| formula | method | remark | result |
|---|---|---|---|
| SiBr₃* on Si-terminated TiSi(210) (cell axes b < c < a) | RPBE//rev-vdW-DF2 | the same calculation in rev-vdW-DF2 missed its lab check; some starts fell apart, so it may be short-lived | formation energy (against HBr(g), SiH4(g) and H2(g)) -2.81 eV |
| CH3CH2C adsorbed on Al/Sc-terminated Al3Sc(111) | RPBE//rev-vdW-DF2 | the same calculation in rev-vdW-DF2 missed its lab check | formation energy (against CH4(g) and H2(g)) 3.52 eV |